{"compound": "AsBa2Pd2", "space_group": "C2/m, No. 12", "method": "r²SCAN+rVV10", "bare intraband plasma frequency ħω_p [eV]": 2.01, "lowest principal unscreened plasma frequency [eV]": 0.83, "lowest plasmon energy [eV]": 9.81, "solar absorptance αs (opaque) [%]": 57, "T_vis of a 10 nm film [%]": 38, "hyperbolic spectral bandwidth Δ(ħω) [eV]": 0.00}
{"compound": "Ag10CaIn2", "space_group": "Fmmm, No. 69", "method": "r²SCAN", "bare intraband plasma frequency ħω_p [eV]": 5.55, "lowest principal unscreened plasma frequency [eV]": 5.26, "lowest plasmon energy [eV]": 7.36, "localized surface plasmon resonance quality factor −ε1/ε2 at 633 nm": 2.0, "solar absorptance αs (opaque) [%]": 19, "T_vis of a 10 nm film [%]": 36}
{"compound": "Ru4InSb12", "space_group": "Im-3", "method": "r²SCAN", "bare intraband plasma frequency ħω_p [eV]": 2.00, "lowest plasmon energy [eV]": 16.02, "solar absorptance αs (opaque) [%]": 51, "T_vis of a 10 nm film [%]": 19, "⟨ε2^inter⟩ (800–2500 nm)": 19}
{"compound": "NiRhSc", "space_group": "Imma, No. 74", "method": "r²SCAN", "bare intraband plasma frequency ħω_p [eV]": 4.05, "lowest principal unscreened plasma frequency [eV]": 3.81, "lowest plasmon energy [eV]": 9.73, "localized surface plasmon resonance quality factor −ε1/ε2 at 633 nm": 0.21, "solar absorptance αs (opaque) [%]": 34, "T_vis of a 10 nm film [%]": 16}
{"compound": "Cs2AgSnCl6", "space_group": "I4/mmm", "method": "r²SCAN+rVV10", "bare intraband plasma frequency ħω_p [eV]": 2.33, "lowest plasmon energy [eV]": 1.11, "interband transition threshold [eV]": 1.97, "transparency bandwidth above the plasmon resonance [eV]": 0.86, "solar absorptance αs (opaque) [%]": 78, "T_vis of a 10 nm film [%]": 76}
{"compound": "CuGe2LaPd", "space_group": "P4/nmm, No. 129", "method": "r²SCAN", "bare intraband plasma frequency ħω_p [eV]": 5.00, "lowest principal unscreened plasma frequency [eV]": 3.98, "lowest plasmon energy [eV]": 13.79, "localized surface plasmon resonance quality factor −ε1/ε2 at 633 nm": 0.09, "solar absorptance αs (opaque) [%]": 42, "T_vis of a 10 nm film [%]": 35}
{"compound": "BiIn5", "space_group": "C2/m, No. 12", "method": "r²SCAN", "bare intraband plasma frequency ħω_p [eV]": 7.71, "lowest principal unscreened plasma frequency [eV]": 7.19, "lowest plasmon energy [eV]": 11.22, "localized surface plasmon resonance quality factor −ε1/ε2 at 633 nm": 1.2, "solar absorptance αs (opaque) [%]": 16, "T_vis of a 10 nm film [%]": 13}
{"compound": "Sc3ZrB8", "space_group": "P6/mmm", "method": "r²SCAN", "bare intraband plasma frequency ħω_p [eV]": 4.62, "lowest principal unscreened plasma frequency [eV]": 3.87, "lowest plasmon energy [eV]": 1.50, "transparency bandwidth above the plasmon resonance [eV]": 0.00, "solar absorptance αs (opaque) [%]": 50, "T_vis of a 10 nm film [%]": 36}
{"compound": "CuPtSe4", "space_group": "C2/m, No. 12", "method": "r²SCAN+rVV10", "bare intraband plasma frequency ħω_p [eV]": 4.37, "lowest principal unscreened plasma frequency [eV]": 2.85, "lowest plasmon energy [eV]": 21.27, "localized surface plasmon resonance quality factor −ε1/ε2 at 633 nm": 0.38, "solar absorptance αs (opaque) [%]": 35, "T_vis of a 10 nm film [%]": 22}
{"compound": "CuNiTi2", "space_group": "P4/mmm, No. 123", "method": "r²SCAN", "bare intraband plasma frequency ħω_p [eV]": 3.77, "lowest principal unscreened plasma frequency [eV]": 3.04, "lowest plasmon energy [eV]": 7.56, "solar absorptance αs (opaque) [%]": 43, "T_vis of a 10 nm film [%]": 37, "hyperbolic spectral bandwidth Δ(ħω) [eV]": 0.00}
{"compound": "CaNiIn", "space_group": "Pnma", "method": "r²SCAN", "bare intraband plasma frequency ħω_p [eV]": 3.93, "lowest principal unscreened plasma frequency [eV]": 3.08, "lowest plasmon energy [eV]": 4.81, "transparency bandwidth above the plasmon resonance [eV]": 0.00, "localized surface plasmon resonance quality factor −ε1/ε2 at 633 nm": 0.30, "solar absorptance αs (opaque) [%]": 37}
{"compound": "Ba4Pd2Pt", "space_group": "I-42d", "method": "r²SCAN", "bare intraband plasma frequency ħω_p [eV]": 1.90, "lowest plasmon energy [eV]": 7.08, "localized surface plasmon resonance quality factor −ε1/ε2 at 633 nm": 0.02, "solar absorptance αs (opaque) [%]": 56, "T_vis of a 10 nm film [%]": 45, "hyperbolic spectral bandwidth Δ(ħω) [eV]": 0.00}
{"compound": "Au7Cu5Sr", "space_group": "Imm2, No. 44", "method": "r²SCAN", "bare intraband plasma frequency ħω_p [eV]": 4.99, "lowest principal unscreened plasma frequency [eV]": 4.41, "localized surface plasmon resonance quality factor −ε1/ε2 at 633 nm": 0.94, "solar absorptance αs (opaque) [%]": 28, "T_vis of a 10 nm film [%]": 36, "hyperbolic spectral bandwidth Δ(ħω) [eV]": 0.00}
{"compound": "MgPd14Ta", "space_group": "P4/mmm, No. 123", "method": "r²SCAN", "bare intraband plasma frequency ħω_p [eV]": 4.12, "lowest principal unscreened plasma frequency [eV]": 3.80, "localized surface plasmon resonance quality factor −ε1/ε2 at 633 nm": 0.35, "solar absorptance αs (opaque) [%]": 33, "T_vis of a 10 nm film [%]": 18, "hyperbolic spectral bandwidth Δ(ħω) [eV]": 0.00}
{"compound": "P2Se6Ta", "space_group": "R3, No. 146", "method": "r²SCAN+rVV10", "bare intraband plasma frequency ħω_p [eV]": 1.44, "lowest principal unscreened plasma frequency [eV]": 0.36, "lowest plasmon energy [eV]": 18.97, "interband transition threshold [eV]": 0.36, "solar absorptance αs (opaque) [%]": 66, "T_vis of a 10 nm film [%]": 38}
{"compound": "Ag4Pd", "space_group": "C2/m, No. 12", "method": "r²SCAN", "bare intraband plasma frequency ħω_p [eV]": 7.85, "lowest principal unscreened plasma frequency [eV]": 7.78, "localized surface plasmon resonance quality factor −ε1/ε2 at 633 nm": 1.0, "solar absorptance αs (opaque) [%]": 24, "T_vis of a 10 nm film [%]": 41, "hyperbolic spectral bandwidth Δ(ħω) [eV]": 0.00}